DFT results

Ga2Co2ZnMn3N2 (Fmmm) by PET-OMat-S (machine-learned potential) (remark: doubtful: the cell and its end members may not have kept one structure) => alloy formation enthalpy from the P4/mmm parent compounds Mn2CoGaN and Zn2CoGaN 23.66 meV per atom